Computed values

According to ωB97X-D3(BJ), gaseous HfCl4(CO) (name: carbonyltetrachlorohafnium) has a ∠(Cl–Hf–Cl)_max of 116 deg. According to ωB97X-D3(BJ), gaseous Hf(CH2Ph)Cl3 (name: (benzyl)trichlorohafnium) has a ∠(Cl–Hf–Cl)_max of 111 deg.